First-principles data

We ran HSE06 hybrid DFT on TaTeI₃ (C2/c) and found that its computed band gap is 1.62 eV.

When RbTa8C4Se8 (P3m1) is calculated with r2SCAN meta-GGA, the volume per atom is 21.4 Å³/atom.